First-principles data

crystal	symmetry	case	method	result
KLaS2	R-3m	-1.5% uniaxial strain along [1-100]	SOGGA	strain energy 1.378 meV per atom; uniaxial stress (+ tensile, − compressive) -1.008 GPa
RbYRuH6	F-43m	-	HSE	calculated lowest direct band-gap energy E_dir 3.546 eV